Calculations on CaRhIrSi2 (I-4m2) with r²SCAN yield a cell volume per atom of 16.6 Å³/atom. With HSE06, we obtain for InCrSe₂ (#160) a theoretical electronic band gap of 0.00 eV.